Calculated properties

Compound	Symmetry	System	Theory	Remark	Result
Sc<sub>2</sub>Bi<sub>2</sub>Sb<sub>2</sub>Te<sub>9</sub>	-	neutral Sb-on-Sc antisite (Sb<sub>Sc</sub>) (site 1 of 2) in a sheet, 30 atoms per supercell	r²SCAN	doubtful	IP 5.39 eV
In<sub>6</sub>PAs<sub>4</sub>Sb	P3m1, no. 156	neutral In monovacancy (V<sub>In</sub>) (site 2 of 6), 36 atoms per supercell	r2SCAN+D3(BJ)-ATM	doubtful: the moment doesn't fit the electron count, so bands are partly filled on this k-mesh	net μ<sub>spin</sub> per cell 1.666 μ_B; max. atomic spin moment m<sub>s</sub> 0.325 μ_B
V<sub>2</sub>CGe	R3m, no. 160	neutral vanadium monovacancy (v<sub>V</sub>) (site 1 of 2), 28 atoms per supercell	WC	-	mean density of states in a window of roughly ±0.4 eV centred on E<sub>F</sub> 0.597 states/eV per atom
MoSi2-type Au<sub>2</sub>Al	-	As incorporated on the Al sublattice (As<sub>Al</sub>), 1/9 substitution	r2SCAN+rVV10	-	mean density of states in a window of roughly ±0.4 eV centred on E<sub>F</sub> 0.245 states/eV per atom
Ca2Sc2Sb2P	I4/mmm	(100) surface, 9.7 Å film	PBEsol	-	surface energy σ 0.67 J/m^2
ordered Nb<sub>3</sub>Te<sub>0.5</sub>S<sub>0.5</sub>	Pm-3, no. 200	-	HSE06	-	mean atomic volume 16.9 Å³/atom
majindeite (Mg<sub>2</sub>Mo<sub>3</sub>O<sub>8</sub>)	-	Sr incorporated on the Mg sublattice (Sr<sub>Mg</sub>) (4-fold site), 1/4 substitution	HSE06	doubtful: this method may have relaxed the cell to another structure than the given one	calculated largest energy gap near the Fermi level 1.810 eV; calculated energy gap between occupied and unoccupied states 1.810 eV
Y-Pd-Cu-Zn compound Y<sub>4</sub>PdCu<sub>2</sub>Zn	R-3m, no. 166	-	PBEsol	-	lowest q = 0 optical phonon frequency ν<sub>opt</sub> (minus sign if imaginary) 61.59 cm-1
scandium gallium oxide Sc<sub>3</sub>GaO<sub>6</sub>	Cmc2<sub>1</sub>, no. 36	In incorporated on the Ga sublattice (In<sub>Ga</sub>), 1/4 substitution	r²SCAN	-	lattice parameter a 8.292 Å; b 10.44 Å; lattice constant c 5.161 Å; ⟨d<sub>NN</sub>⟩ (dopant site, 4-fold coordination) 2.033 Å; relative change in volume per atom 1.149 %
iron bismuth hafnium oxide FeBi<sub>2</sub>HfO<sub>6</sub>	P2<sub>1</sub>/c, no. 14	(0 1 0) surface plane, 12.0 Å thick	AM05	-	max. atomic spin moment m<sub>s</sub> 3.546 μ_B
lanthanum cobalt platinum silicide La<sub>2</sub>Co<sub>7</sub>PtSi<sub>2</sub>	C2/m, no. 12	-	PBEsol	-	magnetic moment per atom 0.40 μB/atom
ordered In<sub>0.6</sub>Ga<sub>0.4</sub>As<sub>0.2</sub>Sb<sub>0.8</sub>	P1, no. 1	Si incorporated on the In sublattice (Si<sub>In</sub>) (next to 1 As and 3 Sb), 1/9 substitution	HSE06	doubtful: it includes the strain energy of another functional's geometry	substitution energy E<sub>sub</sub> 1.64 eV
zirconium iron antimonide ZrFeSb	P6<sub>3</sub>mc, no. 186	(10-10) surface plane, 11.2 Å thick	r²SCAN	-	mean density of states in a window of roughly ±0.2 eV centred on E<sub>F</sub> 0.460 states/eV per atom; near-E<sub>F</sub> spin polarization -26.61 %; max. atomic spin moment m<sub>s</sub> 3.028 μ_B
Y-Ni-Ru-Ga compound Y<sub>4</sub>Ni<sub>2</sub>Ru<sub>2</sub>Ga	Cm, no. 8	-	HSE06	-	calculated VBM–CBM gap 0.00 eV
In2GaPAs2	Pm	S substituting for As (site 4 of 4), 1 in 8	r2SCAN+rVV10	-	calculated largest energy gap near the Fermi level 0.339 eV; calculated energy gap between occupied and unoccupied states 0.000 eV
magnesium silver indium sulfide Mg<sub>2</sub>AgInS<sub>4</sub>	Cm, no. 8	(0 1 0) surface plane, 6.1 Å thick	AM05	doubtful: it includes the strain energy of another functional's geometry	surface energy σ 0.49 J/m^2